{"formula": "adsorbate-free W(110) against non-crystalline Si3N4 with 4.3 NH2 and 4.3 NH per square nanometre", "case": "initial uptake of MoF6 after the inhibitor bis(dimethylamino)dimethylsilane (100 Pa; a full layer wherever it stays), precursor supplied at 10 Pa", "xc": "transition-state theory on optB88-vdW//r2SCAN+rVV10 (no better than guessing on published processes)", "remark": "r2SCAN+rVV10 missed its lab check on sticking probabilities; first steps on ideal surfaces, not a film's selectivity; one patch of a glass that a learned potential made; the slab has a lower form; this approach missed its lab check on selectivity; uptake on W(110) may be too high", "log10 uptake rate on W(110) minus log10 uptake rate on Si3N4 at 250 °C": 0.5, "log10 uptake rate on W(110) minus log10 uptake rate on Si3N4 at 400 °C": 1.8}